Compound; Case; Theory; Remark; Result
β-Si3N4(0001) with surface densities of 6.0 nm⁻² for OH and 6.0 nm⁻² for NH; band of the antisymmetric deformation of CH3 bonded to Si (6 modes per cell) at the reacting site after the step O-H* + SiMe3(NMe2) → O-SiMe3* + HNMe2, cell covering 1.5 square nanometres; DFT-PBEsol; "such values missed their lab check in r2SCAN+rVV10; the product may have lower forms"; intensity-weighted centroid of the harmonic frequencies 1392 cm-1
hydroxylated (101) face of α-cristobalite SiO2 with 4.9 OH nm⁻² present as single silanols; loss peak (mostly the O-H stretch of OH bonded to Si) in the infrared difference spectrum (after less before, reacting groups only, field normal to the surface, 20 cm-1 line width) of the step Si-O-H* + HfCl4 → Si-O-HfCl3* + HCl (earlier: SiCl4 binds at O-H and loses Cl as HCl, then H2O replaces the grafted group's Cl with OH, releasing HCl (three times)), cell covering 1.6 square nanometres; r2SCAN+rVV10; "such values missed their lab check in r2SCAN+rVV10; the product may have lower forms"; harmonic frequency 3856 cm-1
hydroxylated monoclinic HfO2(-111), with 2.3 terminal OH and 2.3 bridging OH per nm²; band of the O-H stretch of weakly hydrogen-bonded OH bonded to Hf (one mode per cell) at the reacting site after the step O-H* + RuCp2 → O-Ru(C5H5)* + CpH, 1.3 nm² cell; rev-vdW-DF2; "such values missed their lab check in r2SCAN+rVV10; the product may have lower forms"; harmonic frequency 3640 cm-1
clean Mo(110); "band of the up-and-down vibration of H bonded to three Mo (mixed with the in-plane vibration of H bonded to three Mo; the lower in wavenumber of 2 such; one mode per cell) at the reacting site after the step SiH3* → SiH2* + H* (earlier: SiH4 dissociates at its bond to H), cell covering 1.1 square nanometres"; rev-vdW-DF2; "such values missed their lab check in r2SCAN+rVV10; the product may have lower forms"; harmonic frequency 1112 cm-1